{"formula": "cubic Y2O3", "sg": "Ia-3", "case": "Co on Y's site, in its lowest form at each charge", "xc": "r²SCAN", "remark": "the supercell may bias an open shell's anisotropy; not checked against measurements", "biaxial strain coefficient of the defect formation energy ((001) plane, tensile positive), lowest value over all orientations, charge state -2, Fermi energy at the valence-band edge [meV/%]": -46, "maximum dE_f/dε over defect orientations for biaxial tensile strain in the (001) plane, q = -2, E_F at the VBM [meV/%]": -15, "rate of change of the formation energy with uniaxial-stress tensile strain along [110], q = -2, Fermi energy at the valence band edge, lowest value over orientations [meV/%]": -44, "max ∂E_form/∂ε for [110] uniaxial stress, tension positive, maximum taken over orientations, charge state q = -2, ε_F = VBM [meV/%]": 26}
{"formula": "pristine bixbyite In2O3(111)", "case": "etch step SF4(g) → F (on 2 In) + SF3 (on 1 O) (SF4 breaking its S-F bond), A_cell = 1.78 nm²", "xc": "r²SCAN+rVV10", "remark": "not checked against measurements; no saddle was found; the barrier from the intact adsorbed state is unknown", "reaction barrier relative to the initial structure of the pathway [eV]": 0.00}
{"formula": "gas-phase formation of ReCl4I and SiH2ClI from ReCl5 and SiH2I2 via ligand exchange", "xc": "PW6B95-D3(BJ)//ωB97X-D3(BJ) (ωB97X-V for some structures)", "remark": "not checked against measurements; strong spin-orbit coupling is left out", "transition-state enthalpy relative to the separated reactants at 298 K for the triplet pathway [kJ mol⁻¹]": 39.5}
{"formula": "an O vacancy in a stack of amorphous Al2O3 between TiN(001) electrodes", "case": "5.4 Å from the electrode's outer plane at interface 1, in the amorphous Al2O3, at a site bonded to 3 Al, 8.6×10¹³ per cm²", "xc": "LAK", "remark": "one site in one model; includes a wider rearrangement of the stack; a lone defect's would differ; not checked against measurements", "energy to scavenge this O into the electrode by exchange with an inner N, which moves towards or into the interface (ΔE < 0 favourable) [eV]": 4.85}
{"formula": "amorphous GaZnO_x (Ga/Zn = 5/1)", "case": "Ga atom (bonded to 4 O at 1.81 to 1.85 Å) (the 2nd highest in coupling of 3 such), defect-free quenched configuration #6", "xc": "r²SCAN with semicore states", "remark": "such values missed their lab check; a learned potential made the glass", "C_Q(⁷¹Ga) [MHz]": -8.3}
{"formula": "β-Si3N4", "sg": "P63/m", "case": "Ge on Si's site next to Si on N's site, charge +2, spin 1/2, on the N site with 3 Si at a mean 1.74 Å, about Cs symmetry, nucleus: Si with 3 N at 1.72 to 1.75 Å, 2.5 Å from the atom with the most spin, mean of 2 alike", "xc": "DD-PBE0 on HSE06 geometries", "Voronoi spin population of the atom [electrons]": 0.171}
{"formula": "alpha-quartz SiO2", "sg": "P3221", "case": "Hf on Si's site next to S on O's site, charge +3, spin 1/2, about C1 symmetry, nucleus: O with 2 Si at 1.62 to 1.63 Å, 2.78 Å from the atom with the most spin", "xc": "PBEsol on HSE06 geometries", "Fermi contact hyperfine coupling a_iso of ¹⁷O [MHz]": -16.8, "anisotropic ¹⁷O hyperfine coupling constant b (A∥ = a + 2b) [MHz]": -7.25, "¹⁷O NQCC [MHz]": -4.91, "Voronoi spin population of the atom [electrons]": 0.049}
{"formula": "fluorite CaF2", "case": "calcium-vacancy-assisted migration of calcium-site nickel, path: the lowest for long-range travel, charge -2", "xc": "r²SCAN", "remark": "a rival form or path lies close; not checked against measurements", "pressure derivative of the migration barrier, dE_m/dP [Å³]": 10.7}
{"formula": "BH2OC(CH3)(CHC(CH3)(O)) adsorbed on Ir(100)", "xc": "rev-vdW-DF2", "remark": "a bond is so stretched that an adsorbate may be little more than its pieces; a lower, chelated state may have been missed; some starts fell apart, so it may be short-lived", "vibrational zero-point energy change accompanying adsorption [eV]": -0.15, "net charge of the adsorbed species by Bader analysis [e]": -0.43, "ΔΦ (after minus before adsorption) at one adsorbate per 1.19 nm² [eV]": -0.88, "highest-frequency harmonic mode of the adsorbate [1/cm]": 3067}
{"formula": "reaction Ti(N(CH3)2)4(g) + 2 SiH3Cl(g) → TiSi2(s) + 2 HN(CH3)2(g) + 2 CH3NCH2(g) + 2 H2(g) + 2 HCl(g)", "xc": "ωB97M-V with measured sublimation enthalpies and rev-vdW-DF2's formation energy of the solid", "remark": "this method missed its lab check", "enthalpy change of the reaction at 298 K [eV]": 2.71}
{"formula": "In-Ga-Zn oxide (amorphous, 4:2:3 metal atomic ratio)", "case": "nearest metal to an H on metal at an O vacancy holding one H (charge -1; with two electrons trapped on metals)", "xc": "r²SCAN", "remark": "such values missed their lab check, which had only other elements; a learned potential made the glass; most sites may ionize in a larger cell; some sites include a lasting rearrangement of the glass; most sites are probably less stable than at charge +1", "average absolute ¹¹⁵In quadrupole coupling constant C_Q over 6 sites occupied by In [MHz]": 228, "min. absolute ¹¹⁵In QCC (C_Q, 6 In sites) [MHz]": 153, "max. absolute ¹¹⁵In QCC (C_Q, 6 In sites) [MHz]": 320, "SD (1σ) of abs(C_Q) for ¹¹⁵In over 6 In sites [MHz]": 69}
{"formula": "P21/c monoclinic phase of HfO2 with Ba dopants on 6.25% of cation sites and W co-dopants on 6.25%", "case": "relaxed lattice parameters and positions (zero stress), one Hf28Ba2W2O64 SQS, no configurational averaging", "xc": "HSE", "remark": "not checked against measurements", "computed VBM–CBM gap (counting any defect levels) [eV]": 4.15}
{"formula": "F-decorated O vacancy near the interface of amorphous ZrO2 on amorphous Al2O3", "case": "in the amorphous Al2O3, 0.9 Å away from interface 1", "xc": "HSE", "remark": "one site in one model", "spin-only total magnetic moment of the supercell, charge state +1 [μB]": 0.00, "length of the shortest bond formed by the F atom, with Al, charge state +1 [Å]": 1.753, "IAO charge of the F atom, charge state +1 [e]": -0.53}
{"formula": "P-vacancy defect near the interface of a pseudomorphically strained In0.5Ga0.5P epilayer on GaAs(001)", "case": "0.7 Å into In0.5Ga0.5P from interface 1, local environment 3 Ga + 1 In", "xc": "HISS", "remark": "one site in one model; includes a wider rearrangement of the stack; not converged with the cell's size; the same calculation in HSE06 missed its lab check", "E(-1/-3) − E_V, with E_V of GaAs [eV]": 1.48}
{"formula": "monoclinic HfO2", "sg": "P2_1/c", "case": "niobium–zirconium complex (Nb_Hf–Zr_Hf), charge 0, spin 1/2, about C1 symmetry, nucleus: Nb with 7 O at 2.00 to 2.26 Å, part of the defect and with the most spin", "xc": "PBEsol on HSE06 geometries", "Voronoi spin population of the atom [electrons]": 0.683}
{"formula": "free-standing (001) slab of polar orthorhombic (Pca21) ZrO2 with 6 cation layers", "case": "polarization along c, 1×2 surface cell, positive and negative polar surfaces bearing 2 OH⁻ and 2 H⁺ respectively, Nd-doped (2 on Zr sites, with 1 O vacancy, per 53 Å² cell), dopants in the surface cation layer on the negative side", "xc": "one-shot HSE06 on r²SCAN+rVV10 orbitals and geometries", "remark": "not checked against measurements", "E_sol(Nd), hexagonal Nd2O3 consumed, monoclinic ZrO2 released [eV per Nd]": -0.553}